Computed values

At the DFT-HSE06 level, a Bi atom occupying an Al lattice site in D0c Pt3Al (substituted fraction x = 1/8) (remark: doubtful: it includes the strain energy of another functional's geometry) shows a substitutional energy of 2.85 eV.